DFT results

rhombohedral TiNbC2(10-10) slab (R-3m), 4.5-Å-thick slab by r2SCAN -> E_vac − E_F 4.16 eV
hexagonal InTe (P-6m2) by PBE+D3(BJ) -> unit-cell edge length a 4.324 Å, lattice constant c 17.38 Å, calculated density 5.721 g/cm³, average nearest-neighbor distance ⟨d_NN⟩ 2.824 Å, mean layer spacing 8.691 Å; vs observed: InTe (tetragonal, I4/mcm): density 6.29 g/cm³
cubic BeNi(1 1 0) slab (Pm-3m), 7.3-Å-thick slab by PBEsol -> E_vac − E_F 5.19 eV
orthorhombic CdMg2ZnO4 (Amm2) by PBE -> m_e* 0.27 m_0
FeB-type LaSi(0 0 1) slab, 5.9-Å-thick slab by PBE+D3(BJ) -> E_vac − E_F 2.91 eV
monoclinic HfTiSi4 (C2/m) by PBE -> density of states within about 0.4 eV of the Fermi energy 0.279 states/eV per atom
BeSiP2, (11-20) film, film thickness ~11 Å, plane indexed on the ordered lattice, Sb replacing the outermost P atoms by HSE03 -> E_vac − E_VBM 5.25 eV
alpha-TiCl3 (R-3) by LDA -> magnetic moment per atom 0.25 μB per atom